Calculated properties

r²SCAN run on zinc orthogermanate (Imma, no. 74) finished: ΔHf = -1.72 eV/atom
PET-MAD-S 1.6+D3(BJ) (machine-learned potential) run on Ba2MgCaSe4 (P2/m) finished: ΔHf = -2.12 eV/atom